formula & space group & case & functional & remark & result \\
\hline
wurtzite BeO & No. 186 & fluorine–vacancy complex (F_O–V_Be), charge -1 & r2SCAN meta-GGA & - & Bader charge of Be (mean over 3 atoms 2.1 Å from the defect's centre) 1.73 e; Bader charge of O (mean over 3 atoms 2.3 Å from the defect's centre) -1.68 e; Bader charge of Be (mean over 3 atoms 2.8 Å from the defect's centre) 1.72 e; Bader charge of O (mean over 2 atoms 3.1 Å from the defect's centre) -1.72 e; Bader charge of Be (mean over 2 atoms 3.2 Å from the defect's centre) 1.72 e; Bader charge of O (mean over 2 atoms 3.3 Å from the defect's centre) -1.72 e \\
AlH2(EtCp) adsorbed on Al/Ru-terminated RuAl(110) & - & - & r2SCAN+rVV10//rev-vdW-DF2 & the same calculation in rev-vdW-DF2 missed its lab check; an adsorbate's ring lies on the surface, and has nearly left its metal; the slab's lower magnetic state isn't used & adsorption energy (negative if bound) -4.92 eV; formation energy (against Al(s), CH4(g) and H2(g)) 3.81 eV \\
reaction Co(tmeda)Cl2* → CoCl2* + tmeda* on Co/Si-terminated CoSi(100) precovered with 14.1 Si per nm² & - & 1.56 nm² cell, tmeda: tetramethylethylenediamine & harmonic transition-state theory on optB88-vdW//rev-vdW-DF2 & the same calculation in rev-vdW-DF2 missed its lab check on clean surfaces' barriers; the surface itself rearranges; a lower path, on which other bonds change too, may exist; only an estimate, as no saddle converged; may be too fast, as any rise to the separated fragments isn't counted; further bonds break past the saddle & log10 of the reaction probability per collision from the gas (300 °C) 0.0 \\
substrate-free ZrO2 film with a thickness of 6 cation layers, cut parallel to the (001) plane of the polar Pca21 crystal & - & polar axis c, 1×2 cell, with 2 × (OH⁻ added on the positive face and H⁺ added on the negative face), doped with 1 Mg for Zr and 1 O vacancy per 53 Å² cell, dopants in the outermost cation layer at the polarization's negative face & r2SCAN+rVV10 & not checked against measurements & solution energy (taking up rock-salt MgO and giving off monoclinic ZrO2) -0.042 eV per Mg \\
amorphous In-Ga oxide (In:Ga = 1:1) & - & O atom (bonded to 3 Ga; 3.14 Å from the defect) at an O vacancy holding two H (charge 0; as two H on metals; the missing O was bonded to 2 In and 2 Ga; nearest metals Ga at 2.2 Å, Ga at 2.2 Å, In at 2.3 Å, In at 2.8 Å and In at 3.4 Å) & LAK on r2SCAN geometries & such values missed their lab check; a learned potential made the glass & quadrupole coupling C_Q of ¹⁷O 3.66 MHz \\
tetragonal HfSiO4 & No. 141 & silicon–titanium complex (Si_Hf–Ti_Hf), charge +1, spin 1/2, about C1 symmetry, nucleus: O with 1 Si at 1.64 Å and 2 Hf at 2.14 to 2.24 Å, 2.54 Å from the atom with the most spin & PBEsol on HSE06 geometries & - & isotropic ¹⁷O hyperfine coupling a -11.4 MHz; axial ¹⁷O hyperfine coupling b (A∥ = a + 2b) -18.1 MHz; net spin on the atom (in its Voronoi cell) 0.113 electrons \\
α-cristobalite SiO2(101) with 4.9 single silanols per nm² & - & band of the antisymmetric N-C stretch of CH2 bonded to C and N (mixed with the rock of CH3 bonded to C; one mode per cell) at the reacting site after the step O-H* + SiMe3(NEt2) → O-SiMe2(NEt2)* + CH4, 1.6 nm² cell & DFT (PBEsol) & not checked against measurements; the product may have lower forms & infrared intensity (per cell, field normal to the surface) 0.2 km/mol \\
reaction Sc(N(CH3)2)3* → Sc(N(CH3)2)2* + N(CH3)2* on Al/Sc-terminated Al3Sc(111) precovered with 3.4 N(CH3)2 per nm² & - & 2.03 nm² cell & RPBE//rev-vdW-DF2 & the layer rearranges into a higher form than its reference, and a lower one may exist & energy of the transition state relative to the gas-phase reactant 2.69 eV; energy of the transition state less that on the clean surface, both relative to the gas 2.96 eV \\
indium gallium oxide (amorphous, 1 In per 5 Ga) & - & O atom (bonded to 3 Ga; 2.49 Å from the defect) at interstitial H (charge -1; as a hydroxyl; nearest metals Ga at 2.3 Å, Ga at 2.6 Å, In at 2.7 Å, Ga at 2.8 Å and Ga at 3.1 Å) & HSE06 on r2SCAN geometries & such values missed their lab check; a learned potential made the glass; metals trap two of the electrons, and in HSE06 such forms are almost never as stable as charge +1; the sign means little, as η is near 1 & quadrupole coupling C_Q of ¹⁷O 5.65 MHz \\
tetragonal BaTiO3 & - & gold interstitial (Au_i) & DD-RSH-CAM & the perfect host is probably unstable at 0 K; this charge state isn't settled & distance from the Au atom to its nearest neighbour, O (charge +3) 1.96 Å; distance from the Au atom to its nearest neighbour, O (charge +1) 1.95 Å \\
orthorhombic HfO2 & No. 29 & scandium–strontium complex (Sc_Hf–Sr_Hf), in its lowest form at each charge & HSE06 hybrid DFT & not checked against measurements & lowest principal value of the elastic dipole (positive if it expands the crystal) (charge -1, Fermi level at the valence band top) 13.9 eV; middle principal value of the elastic dipole (positive if it expands the crystal) (charge -1, Fermi level at the valence band top) 19.4 eV; highest principal value of the elastic dipole (positive if it expands the crystal) (charge -1, Fermi level at the valence band top) 25.1 eV \\
cubic Ni & No. 225 & V_Ni-mediated Nb_Ni diffusion, path: the lowest for long-range travel & RPBE & this method missed its lab check & migration volume (positive if pressure raises the barrier) 2.2 Å³; slope of the migration barrier with tensile biaxial strain in the (111) plane (minimum over orientations) -47 meV/%; slope of the migration barrier with tensile biaxial strain in the (111) plane (maximum over orientations) -23 meV/%; slope of the migration barrier with tensile strain under uniaxial stress along [100] (minimum over orientations) -84 meV/%; slope of the migration barrier with tensile strain under uniaxial stress along [100] (maximum over orientations) 47 meV/% \\
amorphous Si2N2O with 1.7 NH2, 3.4 OH and 3.4 NH per nm² & - & etch step (*NH)(*O)SiF2 + HF(g) + HF(g) → (*NH)SiF3 + *OH + HF(g) (HF breaking the Si-O back bond, with a second HF as the proton's relay; once the site has reacted with 1 HF), at the Si that starts bonded to F at 1.58, F at 1.60, O at 1.62 and N at 1.68 Å, whose 1.62 Å bond breaks, 1.18 nm² cell & rev-vdW-DF2//r2SCAN+rVV10 & r2SCAN+rVV10 missed its lab check on barriers; a higher saddle may lie on the way; its edge-sharing tetrahedra may be unusually reactive; one patch of a glass that a learned potential made; one site of one small amorphous model; the saddle covers only a later part of the step; the saddle covers only part of the step; the surface is metastable, as it has a lower form & reverse barrier (from the adsorbed products) 1.21 eV \\
C-type Y2O3 & - & aluminum–calcium complex (Al_Y–Ca_Y), charge 0, spin 1/2, on the Y site with 6 O at a mean 2.28 Å and the Y site with 6 O at a mean 2.28 Å, about C1 symmetry, nucleus: Y with 6 O at 2.23 to 2.38 Å, 2.28 Å from the atom with the most spin & HSE06 hybrid DFT & a lower, rearranged state exists; the isotropic part lacks core polarization & isotropic ⁸⁹Y hyperfine coupling a 6.79 MHz; axial ⁸⁹Y hyperfine coupling b (A∥ = a + 2b) 0.09 MHz \\
hexagonal Ta2AlC & No. 194 & magnesium diffusion by exchange with a vacancy, on Al's site, paired with a vacancy of Al & optB86b-vdW on r2SCAN geometries & not checked against measurements; activation energies built on it missed their lab check & migration barrier (within the (001) plane) 0.81 eV; top of the highest hop in which the guest moves (above the lowest guest-vacancy pair) 0.81 eV \\
Si(110) with adsorbed H covering the rest of the surface & - & band of the P-H stretch of PH2 bonded to Si (2 modes per cell) at the reacting site after the step PH3(g) → PH2* + H* (at two bonded surface atoms (bare Si and bare Si)), 1.3 nm² cell & DFT (PBEsol) & not checked against measurements; the product may have lower forms & infrared intensity (per cell, field normal to the surface) 0.7 km/mol \\
gallium zinc oxide (amorphous, 2 Ga per 1 Zn) & - & O atom (bonded to 2 Ga and 2 Zn; 3.39 Å from the defect) at an O vacancy (charge +2; the missing O was bonded to 2 Ga and 1 Zn; nearest metals Ga at 1.9 Å, Ga at 2.1 Å, Zn at 2.5 Å, Ga at 3.4 Å and Ga at 3.5 Å) & HSE06 on r2SCAN geometries & such values missed their lab check; a learned potential made the glass & quadrupole coupling C_Q of ¹⁷O 1.20 MHz \\
pristine (010) facet of β-phase Ga2O3 & - & Si atom (in H5Si2; bonded to 2 H and Si, and to O of the surface) of reacted Si2H6 (split into H5Si2 (on O) and H (on Ga)), coverage 0.73 per nm² & r2SCAN ΔSCF on r2SCAN+rVV10 geometries & not checked against measurements; the surface is metastable, as it has a lower form; other products may be lower & core-level Si 2p3/2 binding-energy shift (relative to Si bonded to 3 H and Si in gaseous Si2H6) 0.56 eV; initial-state part of the Si 2p3/2 shift (relative to Si bonded to 3 H and Si in gaseous Si2H6) 1.85 eV; final-state (screening) part of the Si 2p3/2 shift (relative to Si bonded to 3 H and Si in gaseous Si2H6) -1.29 eV \\
amorphous Ga-Zn oxide (Ga:Zn = 1:1) & - & O atom (bonded to 2 Ga and 1 Zn; 3.72 Å from the defect) at interstitial H (charge +1; as a hydroxyl; nearest metals Ga at 2.4 Å, Zn at 2.6 Å, Ga at 2.7 Å, Zn at 2.9 Å and Ga at 3.1 Å) & r2SCAN meta-GGA & such values missed their lab check; a learned potential made the glass & quadrupole coupling C_Q of ¹⁷O 5.01 MHz; field-gradient asymmetry η 0.50 \\
single Pb atom on free-standing ML 1T-TiS2 with a top-bottom S vacancy pair at the shortest possible separation & - & - & r2SCAN+rVV10 & not checked against measurements; the empty opening is metastable & barrier to pass through the sheet from where it lands 1.59 eV \\
F on O's site in amorphous InGaZnO4 of low density (5.24 g/cm³) & - & at an O site originally bonded to Zn at 1.99 Å, Zn at 2.00 Å, In at 2.05 Å, In at 2.16 Å & HSE06 (relaxed in HSE06) & a learned potential made the glass; not checked against measurements; one site in one model; includes a lasting rearrangement of the glass & Fermi level, counted upwards from the conduction band minimum, at which the ion takes two electrons and parts into a neutral O vacancy and a distant ion (charge +1) 0.57 eV \\
rhombohedral Pb2ZrTiO6 & No. 160 & substitutional rhodium on the zirconium site (Rh_Zr) & r2SCAN meta-GGA & - & distance from the Rh atom to its nearest neighbour, O (charge +2) 1.88 Å; displacement of the Rh atom from the lattice site (charge +2) 0.19 Å; distance from the Rh atom to its nearest neighbour, O (charge +1) 1.86 Å; displacement of the Rh atom from the lattice site (charge +1) 0.19 Å; distance from the Rh atom to its nearest neighbour, O (charge 0) 1.93 Å; displacement of the Rh atom from the lattice site (charge 0) 0.19 Å \\
substitutional Ti replacing one N atom at a depth of 4.3 Å beneath the TiN(100) surface & - & Ti relaxes off the site & r2SCAN+rVV10 on rescaled rev-vdW-DF2 geometries & the same calculation in rev-vdW-DF2 missed its lab check on pure metals; run without spin, though it may be magnetic & substitution energy (Ti taken from solid Ti, N returned to gaseous NH3 minus 3/2 H2) 9.32 eV \\
zinc-blende GaP & F-43m & Mn on Ga's site, charge 0, spin 2, about C3v symmetry, nucleus: P with 3 Ga at 2.35 to 2.37 Å and 1 Mn at 2.42 Å, 2.42 Å from the atom with the most spin & PBEsol on HSE06 geometries & - & net spin on the atom (in its Voronoi cell) -0.067 electrons \\
In-Ga-Zn oxide (amorphous, 3:1:1 metal atomic ratio) & - & O atom (bonded to 3 In and 1 Ga at 2.00 to 2.31 Å), defect-free, quenched sample 7 & r2SCAN with semicore states & such values missed their lab check; a learned potential made the glass & quadrupole coupling C_Q of ¹⁷O -2.00 MHz \\
In-Ga-Zn oxide (amorphous, 3:2:1 metal atomic ratio) & - & O atom (neighbours In at 2.06 Å (which has 5 O), In at 2.07 Å (6 O), In at 2.13 Å (5 O)), defect-free, quenched sample 6, 1 eV broadening, energy scale calibrated to ZnO's measured peak & LAK with a full core hole on r2SCAN geometries & such values missed their lab check; a learned potential made the glass & onset of the O K-edge absorption (where the cross-section reaches 0.25 Mb) 531.45 eV; centroid of the O K-edge absorption (over 528 to 548 eV) 538.22 eV; peak energy of the O K-edge absorption (1st of 3 peaks) 533.0 eV; peak energy of the O K-edge absorption (2nd of 3 peaks) 536.5 eV; peak energy of the O K-edge absorption (3rd of 3 peaks) 538.7 eV \\
reaction Ir(C2H4)2(acac)* → Ir(C2H4)(acac)* + C2H4* on Ir(211) precovered with 1.6 acac per nm² & - & 1.82 nm² cell, acac: acetylacetonate & harmonic transition-state theory on RPBE//rev-vdW-DF2 & the layer has a lower arrangement that the search missed; the barrier may be too high, as the path starts above the reactants' lowest state; the layer rearranges into a higher form than its reference, and a lower one may exist; the search may have missed a lower arrangement of the layer; DFT didn't follow the whole path; may be too fast, as any rise to the separated fragments isn't counted & log10 of the reaction probability per collision from the gas (300 °C, if the layer doesn't block it) -13.1 \\
Al substituting for Cu at the coincidence interface of Al-terminated θ-CuAl2(001) with Ta-terminated WC-type TaN(0001) & - & one antisite atom per 1.08 nm², matched at 3:15 surface cells, rotated by 15°, TaN strained by 0.1% and -3.7% & DFT (PBEsol) & the same calculation in r2SCAN missed its lab check; an idealized interface, with no sites tried inside the TaN; the fracture surfaces are metastable; may depend strongly on the coverage; the conductor would break within itself first & Rice-Wang change in the work of separation per antisite atom (negative if embrittling) (antisite atom on the CuAl2 fracture surface) -0.50 eV \\
hexagonal BN & - & aluminum–nitrogen complex (Al_B–N_B), at the measured lattice, charge 0, atom: Al with 4 N at 1.75 to 2.08 Å, part of the defect & r2SCAN ΔSCF & such values missed their lab check, which had only other elements & core-level Al 2p binding-energy shift (relative to Al on B's site at charge 0) 0.17 eV; initial-state part of the Al 2p shift (relative to Al on B's site at charge 0) 0.21 eV; final-state (screening) part of the Al 2p shift (relative to Al on B's site at charge 0) -0.04 eV \\
monoclinic ZrO2 & P21/c & Ge on Zr's site next to Sc on Zr's site, charge 0, spin 1/2, about C1 symmetry, nucleus: Zr with 7 O at 2.04 to 2.32 Å, 3.68 Å from the atom with the most spin & PBEsol on HSE06 geometries & a lower, rearranged state exists; the isotropic part is numerically unsure by about 3 MHz; the isotropic part lacks core polarization & isotropic ⁹¹Zr hyperfine coupling a 3.60 MHz \\
thermal ALD of NiSi on Ni/Si-terminated NiSi(010) (axes b < a < c) from NiCp2, then SiH3CH3 & - & doses: 10 Pa for 2 s then 100 Pa for 10 s, with 5 s purges & a mean-field microkinetic model on rev-vdW-DF2 (worse than guessing on published processes) & this model missed its lab check; growth from the precursor alone may be false; the model has no sink for the precursor's carbon, so any that stays limits growth; no growth of NiSi, with solid SiC favoured; that may be false, as this functional puts deposition too far uphill & net Ni growth per cycle (300 °C) 0.00 atoms/nm²; net Si growth per cycle (300 °C) 0.00 atoms/nm²; net Ni growth per cycle (400 °C) 0.033 atoms/nm²; net Si growth per cycle (400 °C) 0.067 atoms/nm² \\
the reaction NiCl2* → NiCl* + Cl* on Si-terminated NiSi2(111) precovered with 6.1 I per nm² & - & 1.15 nm² cell & rev-vdW-DF2 & this method puts whole depositions too far uphill; a bond is so stretched that an adsorbate may be little more than its pieces; an adsorbed state may be short-lived & reaction energy (each species adsorbed separately) -0.32 eV \\